| compound | system | method | remark | result |
|---|---|---|---|---|
| amorphous In-Ga oxide (In:Ga = 2:1) | O atom (bonded to 2 In and 2 Ga; 2.94 Å from the defect) at an O vacancy holding one H (charge +1; as H on metal; the missing O was bonded to 2 In and 2 Ga; nearest metals Ga at 1.8 Å, In at 2.2 Å, Ga at 2.3 Å, In at 2.4 Å and Ga at 3.4 Å) | HSE06 on r²SCAN geometries | such values missed their lab check; a learned potential made the glass; the structure isn't a minimum in HSE06; the sign means little, as η is near 1 | NQCC C_Q for ¹⁷O 2.59 MHz |
| amorphous InGaZnO4 of low density (5.24 g/cm³) | O atom (bonded to 1 In and 2 Ga; 2.92 Å from the defect) at an O vacancy with one H 2.1 Å away (charge -1; as H on metal; the missing O was bonded to 2 Ga and 1 Zn; the metals nearest to the vacant site are Ga at 1.4 Å, Ga at 1.4 Å, Zn at 1.9 Å, Ga at 3.8 Å and In at 3.8 Å) | LAK on r²SCAN geometries | such values missed their lab check; a learned potential made the glass; metals trap two of the electrons, and in HSE06 such forms are almost never as stable as charge +1 | NQCC C_Q for ¹⁷O 5.44 MHz |
| In-Zn-O in the amorphous phase (In:Zn at. ratio 1:5) | O atom (bonded to 4 Zn at 1.86 to 2.03 Å), sample 4, generated by quenching, no defect introduced | r²SCAN | such values missed their lab check; a learned potential made the glass | NQCC C_Q for ¹⁷O -2.71 MHz; ηQ 0.27 |
| In-Zn-O in the amorphous phase (In:Zn at. ratio 1:2) | O atom (bonded to 2 In and 2 Zn; 2.96 Å from the defect) at an O vacancy holding one H (charge -1; as H on metal; the missing O was bonded to 4 Zn; nearest metals Zn at 1.7 Å, Zn at 1.7 Å, Zn at 1.9 Å, Zn at 2.3 Å and Zn at 3.2 Å) | r²SCAN | such values missed their lab check; a learned potential made the glass; it may ionize in a larger cell; metals trap two of the electrons, and in HSE06 such forms are almost never as stable as charge +1 | NQCC C_Q for ¹⁷O -2.88 MHz; ηQ 0.24 |
| amorphous oxide with a metal composition of In:Ga:Zn = 1:2:1 | O atom (bonded to 1 In and 2 Ga at 1.82 to 2.18 Å), sample 5, generated by quenching, no defect introduced | r²SCAN | such values missed their lab check; a learned potential made the glass | NQCC C_Q for ¹⁷O 5.15 MHz; ηQ 0.37 |
| Ga-Zn-O in the amorphous phase (Ga:Zn at. ratio 1:1) | O atom (bonded to 1 Ga and 3 Zn; 3.30 Å from the defect) at an O vacancy holding one H (charge -1; as H on metal; the missing O was bonded to 1 Ga and 2 Zn; nearest metals Zn at 1.5 Å, Zn at 2.1 Å, Ga at 2.7 Å, Ga at 2.9 Å and Ga at 3.4 Å) | LAK on r²SCAN geometries | such values missed their lab check; a learned potential made the glass; metals trap two of the electrons | NQCC C_Q for ¹⁷O -3.20 MHz |
| Ga2O3 (amorphous) | O atom (bonded to 3 Ga; 3.16 Å from the defect) at interstitial H (charge +1; as a hydroxyl; nearest metals Ga at 2.3 Å, Ga at 2.4 Å, Ga at 2.7 Å, Ga at 2.7 Å and Ga at 3.0 Å) | r²SCAN | such values missed their lab check; a learned potential made the glass | NQCC C_Q for ¹⁷O 6.33 MHz; ηQ 0.26 |
| In-Ga-O in the amorphous phase (In:Ga at. ratio 1:5) | O atom (bonded to 1 In and 2 Ga at 1.83 to 2.14 Å), sample 4, generated by quenching, no defect introduced | HSE06 on r²SCAN geometries | such values missed their lab check; a learned potential made the glass | NQCC C_Q for ¹⁷O 4.12 MHz |
| amorphous In-Ga-Zn oxide (In:Ga:Zn = 10:1:1) | O atom (bonded to 4 In at 2.11 to 2.27 Å) (the lower in coupling of 2 such), defect-free, quenched sample 5 | r²SCAN | such values missed their lab check; a learned potential made the glass | NQCC C_Q for ¹⁷O 1.54 MHz; ηQ 0.54 |
| amorphous oxide with a metal composition of In:Ga:Zn = 1:3:6 | O atom (bonded to 2 Ga and 1 Zn; 3.21 Å from the defect) at an O vacancy with one H 3.7 Å away (charge -1; as H on metal; the missing O was bonded to 1 Ga and 3 Zn; the metals nearest to the vacant site are Ga at 1.3 Å, Ga at 1.7 Å, Zn at 2.3 Å, Zn at 3.3 Å and Zn at 3.4 Å) | HSE06 on r²SCAN geometries | such values missed their lab check; a learned potential made the glass; metals trap two of the electrons, and in HSE06 such forms are almost never as stable as charge +1 | NQCC C_Q for ¹⁷O 4.56 MHz |
| In-Zn-O in the amorphous phase (In:Zn at. ratio 2:1) | O atom (bonded to 2 In and 2 Zn; 3.83 Å from the defect) at an O vacancy (charge +2; the missing O was bonded to 1 In and 3 Zn; nearest metals Zn at 1.8 Å, Zn at 2.0 Å, In at 2.7 Å, Zn at 2.7 Å and In at 3.3 Å) | HSE06 on r²SCAN geometries | such values missed their lab check; a learned potential made the glass | NQCC C_Q for ¹⁷O -2.98 MHz |
| amorphous In-Zn oxide (In:Zn = 5:1) | O atom (bonded to 2 In and 1 Zn at 1.92 to 2.12 Å), defect-free, quenched sample 5 | HSE06 on r²SCAN geometries | such values missed their lab check; a learned potential made the glass | NQCC C_Q for ¹⁷O 4.02 MHz |
| amorphous oxide with a metal composition of In:Ga:Zn = 2:1:1 | O atom (bonded to 2 In and 1 Ga; 3.47 Å from the defect) at an O vacancy holding two H (charge 0; as two H on metals; the missing O was bonded to 3 In; nearest metals In at 1.9 Å, In at 2.1 Å, In at 2.3 Å, In at 3.1 Å and Ga at 3.4 Å) | LAK on r²SCAN geometries | such values missed their lab check; a learned potential made the glass | NQCC C_Q for ¹⁷O 4.59 MHz |
| amorphous Ga-Zn oxide (Ga:Zn = 2:1) | O atom (bonded to 2 Ga and 1 Zn; 3.20 Å from the defect) at an O vacancy holding one H (charge +1; as H on metal; the missing O was bonded to 2 Ga and 1 Zn; nearest metals Zn at 1.9 Å, Ga at 2.0 Å, Ga at 2.5 Å, Ga at 3.1 Å and Ga at 3.2 Å) | HSE06 on r²SCAN geometries | such values missed their lab check; a learned potential made the glass; the sign means little, as η is near 1 | NQCC C_Q for ¹⁷O 5.21 MHz |
| amorphous In-Ga-Zn oxide (In:Ga:Zn = 3:1:1) | O atom (bonded to 1 In and 3 Ga at 1.91 to 2.33 Å), defect-free, quenched sample 8 | HSE06 on r²SCAN geometries | such values missed their lab check; a learned potential made the glass | NQCC C_Q for ¹⁷O 3.41 MHz |
| Ga-Zn-O in the amorphous phase (Ga:Zn at. ratio 1:5) | O atom (bonded to 4 Zn; 3.33 Å from the defect) at interstitial H (charge -1; as a hydroxyl; nearest metals Zn at 2.5 Å, Zn at 2.6 Å, Zn at 2.7 Å, Zn at 2.8 Å and Zn at 2.9 Å) | LAK on r²SCAN geometries | such values missed their lab check; a learned potential made the glass; metals trap two of the electrons, and in HSE06 such forms are almost never as stable as charge +1; includes a lasting rearrangement of the glass | NQCC C_Q for ¹⁷O 1.19 MHz |